Co₂PdPt (Cmmm, No. 65)
functional: r2SCAN + SOC
m_orb(Pd) for M ∥ b: 0.023 μB
m_orb(Pt) for M ∥ b: 0.095 μB
orbital moment of Co for a-axis magnetisation: 0.089 μB
orbital moment of Pd for a-axis magnetisation: 0.031 μB
orbital moment of Pt for a-axis magnetisation: 0.082 μB

RuZn2 (I41/amd)
functional: r2SCAN + SOC
orbital moment μL of Ru for spins parallel to the c axis: 0.054 μB
orbital moment of Ru for a-axis magnetisation: 0.074 μB

Ni₁₄PdPt (Amm2, No. 38)
functional: r2SCAN + SOC
orbital moment μL of Pd for spins parallel to the c axis: 0.012 μB
orbital moment μL of Pt for spins parallel to the c axis: 0.079 μB
orbital moment of Pd for a-axis magnetisation: 0.012 μB
orbital moment of Pt for a-axis magnetisation: 0.071 μB

Ba₂MnSe₂F₂ (P4̄m2, No. 115)
functional: r2SCAN + SOC
orbital moment μL of Mn for spins parallel to the c axis: 0.016 μB
orbital moment of Mn for a-axis magnetisation: 0.014 μB

FeNiPd (C2/m, No. 12)
functional: r2SCAN + SOC
iron orbital moment m_orb for the [1 0 0.43] spin direction: 0.063 μB
nickel orbital moment m_orb for the [1 0 0.43] spin direction: 0.064 μB
palladium orbital moment m_orb for the [1 0 0.43] spin direction: 0.027 μB
iron orbital moment m_orb for the [0.04 0 1] spin direction: 0.049 μB
nickel orbital moment m_orb for the [0.04 0 1] spin direction: 0.047 μB
palladium orbital moment m_orb for the [0.04 0 1] spin direction: 0.021 μB

TiFeGe₂ (P4/nmm, No. 129)
functional: r2SCAN + SOC
orbital moment μL of Fe for spins parallel to the c axis: 0.057 μB
orbital moment of Ti for a-axis magnetisation: 0.012 μB
orbital moment of Fe for a-axis magnetisation: 0.061 μB

FeRh₄ZnAl₂ (P4/mmm, No. 123)
functional: r2SCAN + SOC
orbital moment μL of Fe for spins parallel to the c axis: 0.056 μB
orbital moment μL of Rh for spins parallel to the c axis: 0.015 μB
orbital moment of Fe for a-axis magnetisation: 0.052 μB
orbital moment of Rh for a-axis magnetisation: 0.015 μB

La₂CoNiC (P4/mmm, No. 123)
functional: r2SCAN + SOC
orbital moment μL of Ni for spins parallel to the c axis: 0.026 μB

Rh₂PdPt₉ (P4/mmm, No. 123)
functional: r2SCAN + SOC
orbital moment μL of Rh for spins parallel to the c axis: 0.033 μB
orbital moment μL of Pd for spins parallel to the c axis: -0.015 μB
orbital moment of Rh for a-axis magnetisation: 0.042 μB
orbital moment of Pd for a-axis magnetisation: -0.025 μB

Fe₃Co₄Al (P4/mmm, No. 123)
functional: r2SCAN + SOC
orbital moment μL of Al for spins parallel to the c axis: -0.002 μB
orbital moment of Al for a-axis magnetisation: -0.002 μB

CrCo₃Ni₄ (I4/mmm, No. 139)
functional: r2SCAN + SOC
orbital moment μL of Cr for spins parallel to the c axis: -0.001 μB
orbital moment of Cr for a-axis magnetisation: 0.004 μB

MnAu6Sn (C2/m)
functional: r2SCAN + SOC
manganese orbital moment m_orb for the [−0.90 0 1] spin direction: -0.002 μB
m_orb(Mn) for M ∥ b: 0.004 μB

Ni₂IrAu (P4/mmm, No. 123)
functional: r2SCAN + SOC
orbital moment μL of Ni for spins parallel to the c axis: 0.029 μB
orbital moment μL of Ir for spins parallel to the c axis: 0.112 μB
orbital moment of Ni for a-axis magnetisation: 0.021 μB
orbital moment of Ir for a-axis magnetisation: 0.079 μB

Zr₂Fe₃Ga₄ (Fmmm, No. 69)
functional: r2SCAN + SOC
orbital moment μL of Zr for spins parallel to the c axis: -0.014 μB
orbital moment μL of Ga for spins parallel to the c axis: 0.001 μB
m_orb(Zr) for M ∥ b: -0.020 μB
m_orb(Ga) for M ∥ b: -0.002 μB

V₄FeGe₃ (I4/mcm, No. 140)
functional: r2SCAN + SOC
orbital moment μL of Fe for spins parallel to the c axis: 0.066 μB
orbital moment of Fe for a-axis magnetisation: 0.056 μB

Rh₂Pd₃Pt₃ (Immm, No. 71)
functional: r2SCAN + SOC
orbital moment of Rh for a-axis magnetisation: 0.072 μB
m_orb(Rh) for M ∥ b: 0.070 μB

Cr₂PtN (Pmmn, No. 59)
functional: r2SCAN + SOC
m_orb(N) for M ∥ b: -0.002 μB
orbital moment μL of Pt for spins parallel to the c axis: -0.014 μB
orbital moment μL of N for spins parallel to the c axis: 0.002 μB

NbCrGaC (P-3m1)
functional: r2SCAN + SOC
orbital moment μL of Cr for spins parallel to the c axis: -0.012 μB

Fe₂Pd₈Zn (C2/m, No. 12)
functional: r2SCAN + SOC
m_orb(Fe) for M ∥ b: 0.056 μB
iron orbital moment m_orb for the [−0.39 0 1] spin direction: 0.061 μB

BaLaCo4P4 (P4/mmm)
functional: r2SCAN + SOC
orbital moment μL of La for spins parallel to the c axis: -0.021 μB
orbital moment μL of Co for spins parallel to the c axis: 0.011 μB
orbital moment of Co for a-axis magnetisation: 0.017 μB

CrMnCo₄ (C2/m, No. 12)
functional: r2SCAN + SOC
chromium orbital moment m_orb for the [−0.88 0 1] spin direction: -0.001 μB
manganese orbital moment m_orb for the [−0.88 0 1] spin direction: 0.016 μB
m_orb(Cr) for M ∥ b: -0.008 μB
m_orb(Mn) for M ∥ b: 0.013 μB

CrNbS₄ (P2/m, No. 10)
functional: r2SCAN + SOC
chromium orbital moment m_orb for the [0.04 0 1] spin direction: -0.018 μB
m_orb(Cr) for M ∥ b: -0.013 μB

MnFe₆Ga (P6̄m2, No. 187)
functional: r2SCAN + SOC
orbital moment μL of Mn for spins parallel to the c axis: 0.010 μB
orbital moment of Mn for a-axis magnetisation: 0.009 μB

Zr₂VMn₃ (R3̄m, No. 166)
functional: r2SCAN + SOC
orbital moment μL of Zr for spins parallel to the c axis: -0.019 μB
orbital moment μL of Mn for spins parallel to the c axis: 0.003 μB
orbital moment of Zr for a-axis magnetisation: -0.023 μB
orbital moment of Mn for a-axis magnetisation: 0.004 μB

Hf6Co5Cu (Immm)
functional: r2SCAN + SOC
m_orb(Cu) for M ∥ b: 0.012 μB

Fe4NiPt5 (P4/mmm)
functional: r2SCAN + SOC
orbital moment of Ni for a-axis magnetisation: 0.052 μB

FeCoNiIr (Pmmm, No. 47)
functional: r2SCAN + SOC
orbital moment μL of Ni for spins parallel to the c axis: 0.031 μB
orbital moment μL of Ir for spins parallel to the c axis: 0.080 μB

Cr(NH₃)₂F₃ (C2/m, No. 12)
functional: r2SCAN + SOC
chromium orbital moment m_orb for the [0.88 0.16 1] spin direction: -0.026 μB
chromium orbital moment m_orb for the [−0.17 −0.09 1] spin direction: -0.025 μB

Mg₂Ru₂Ga (P4/mbm, No. 127)
functional: r2SCAN + SOC
orbital moment μL of Ru for spins parallel to the c axis: 0.050 μB
orbital moment μL of Ga for spins parallel to the c axis: -0.002 μB
orbital moment of Ru for a-axis magnetisation: 0.052 μB
orbital moment of Ga for a-axis magnetisation: 0.002 μB

V₂FeSi (Ama2, No. 40)
functional: r2SCAN + SOC
orbital moment μL of Fe for spins parallel to the c axis: 0.035 μB
orbital moment of Fe for a-axis magnetisation: 0.033 μB

MnCo3Ga2 (Cmmm)
functional: r2SCAN + SOC
orbital moment of Mn for a-axis magnetisation: 0.016 μB
orbital moment μL of Mn for spins parallel to the c axis: 0.016 μB

MnCoNi₂ (I4/mmm, No. 139)
functional: r2SCAN + SOC
orbital moment μL of Mn for spins parallel to the c axis: 0.013 μB
orbital moment of Mn for a-axis magnetisation: 0.013 μB